* In3Ni7 (space group C2/m, no. 12), (010) face, 7.6 Å thick: r²SCAN surface energy 1.7 J/m2
* YCa3 (space group P4/nmm, no. 129), (110) face, 8.0 Å thick: HISS (remark: doubtful: it includes the strain energy of another functional's geometry) surface energy 0.5 J/m2